compound & space group & case & theory & remark & result \\
\hline
AgH$_2$LiO$_8$Si$_2$Zn$_2$ & P1, No. 1 & - & r2SCAN+D4 & - & K$_0$ 94 GPa \\
Ba$_{24}$Mo$_7$O$_{48}$Po & P$\bar{1}$, No. 2 & - & r2SCANh & - & calculated E$_{gap}$ with SO coupling 3.39 eV; density 6.07 g/cm³; signed distance to the hull of all other phases (positive above) 22 meV atom⁻¹ \\
NaAlHfO4 & Pnma & - & HSE06 hybrid DFT & - & mean atomic volume 12 A^3/atom \\
Ga$_2$O$_8$Si$_2$Sr & P2$_1$/c, No. 14 & - & r2SCAN meta-GGA & - & K$_0$ 77 GPa \\
CaNb2Se4 & Pbcn & - & r2SCAN meta-GGA & - & mean atomic volume 23 A^3/atom \\
KTa14Nb4Se4 & P4/mmm & - & r2SCAN meta-GGA & - & density 11.80 g/cm³; signed distance to the hull of all other phases (positive above) 8 meV atom⁻¹; atomization energy per atom 6.81 eV per atom; electronic density of states at the Fermi level N(E$_F$) 0.67 per eV per atom \\
Hg$_7$N$_6$Ti$_{10}$ & R3m, No. 160 & species: Hg, start: crystal & r2SCAN meta-GGA & - & releasable Hg content by mass 71.4 % \\
AgPdTa & P4/nmm, No. 129 & (001) slab & r2SCAN meta-GGA & - & work function 3.5 eV \\
Ba$_4$HfO$_{12}$Pt$_2$Ti & P$\bar{3}$m1, No. 164 & - & HSE06 hybrid DFT & - & calculated lowest direct bandgap 3.66 eV; calculated E$_{gap}$ with SO coupling 3.42 eV \\
Gd$_5$O$_{12}$Sc$_3$ & R$\bar{3}$, No. 148 & - & r2SCAN meta-GGA & - & density 6.49 g/cm³; signed distance to the hull of all other phases (positive above) 55 meV atom⁻¹; atomization energy per atom 7.04 eV per atom \\
La2Ce2O7 & Fd-3m & (331) surface & r2SCAN meta-GGA & may be polar & surface energy 1.0 J/m² \\
AlMg$_2$NbO$_6$ & R3, No. 146 & - & r2SCAN meta-GGA & - & mean atomic volume 10 A^3/atom \\